DFT results

| compound | system | functional | remark | apparent activation barrier, referenced to the gas-phase reactant [eV] |
|---|---|---|---|---|
| Ru(acac)2(CO)2* ⟶ Ru(acac)2(CO)* + CO* over Ru(0001) at a precoverage of 13.2 Al nm⁻² | 1.59 nm² cell, acac: acetylacetonate | optB88-vdW//rev-vdW-DF2 | the same calculation in rev-vdW-DF2 missed its lab check on clean surfaces' barriers; the barrier may be far too high, as the path may not begin at the reactant's lowest pose; the surface itself rearranges; the search may have missed a lower arrangement of the layer | -2.19 |